Calculated properties

BaRh2B2 (I4/mmm) (r2SCAN structure) was studied in GGA-PBEsol, where its (ρ₀λ)_a, constant mean free path equals 24.3 ×10⁻¹⁶ Ω m², its resistivity–mean free path product for transport along c, constant-λ approximation equals 42.7 ×10⁻¹⁶ Ω m² and its ρ×λ figure of merit (constant mean free path, from the isotropic average of the conductivity tensor) equals 28.3 ×10⁻¹⁶ Ω m².
Within CCSD(T)//ωB97X-D3(BJ), the gas-phase dissociative ionization e⁻ + PH2(SH) → PH2 + SH⁺ + 2 e⁻ (remark: not checked against measurements) is found to have a thermodynamic energy threshold E_thr at 0 K of 13.09 eV.
Within PBEsol on r²SCAN geometries, the I2 stacking fault on (0001) in ZnO (P63mc) (under 2% compressive biaxial strain in the plane) (remark: not checked against measurements) is found to have a planar fault energy of 37.3 mJ/m².
Within harmonic transition-state theory on optB88-vdW//rev-vdW-DF2, the reaction Ni(CH2CHCH2)(Cp)* → Ni(Cp)* + CH2CHCH2* on Ni-terminated δ-Ni2Si(100) (axes b < a < c) (remark: the same calculation in rev-vdW-DF2 missed its lab check on barriers; the saddle is mainly another motion than the bond's breaking) is found to have a log10 of the rate constant of the forward reaction in s⁻¹ at 200 °C of 11.4, a log10 of the rate constant of the forward reaction in s⁻¹ at 300 °C of 11.7, a log10 of the rate constant of the forward reaction in s⁻¹ at 400 °C of 11.9, a lg(k_rev/s⁻¹) at 300 °C, site-normalised, unit coverages of 6.6 and a base-10 logarithm of the reactive sticking coefficient at 300 °C of 0.0.
Within r²SCAN+rVV10, the reaction OH(surface) + 1/2 F2(g) → F(surface) + 1/2 O2(g) + 1/2 H2(g) on β-phase Si3N4(0001) with 6.0 nm⁻² OH and 6.0 nm⁻² NH, with 2.0 nm⁻² OH exchanged for F (periodic surface cell, 1.50 nm² in area) (remark: not checked against measurements; the starting surface has a lower form) is found to have a cumulative average reaction energy up to this coverage, starting from zero of -0.73 eV.
one tin atom incorporated on the aluminum sublattice in the outermost plane of the aluminum-terminated (110) face of Al3Ti was studied in RPBE on rescaled rev-vdW-DF2 geometries (remark: the same calculation in rev-vdW-DF2 missed its lab check on pure metals), where its energy change on replacing one aluminum atom with tin (source: solid α-tin, sink: solid aluminum) equals -0.35 eV and its ΔE_seg (this site minus the equivalent site at 5.4 Å depth) equals -0.88 eV.
Within CCSD(T)//PBE0-D3(BJ), the gas-phase reaction Zn(NH2)2 → Zn(NH2) + NH2 (remark: not checked against measurements) is found to have a bond dissociation enthalpy, ΔH_298 of 367.4 kJ/mol.
dissociative ionization of gaseous CF3CN by electron impact to give rearranged CF3C⁺, neutral N and 2 outgoing electrons (parent molecule: trifluoroacetonitrile) was studied in ωB97M-V//ωB97X-D3(BJ), where its thermodynamic energy threshold E_thr at 0 K equals 17.60 eV.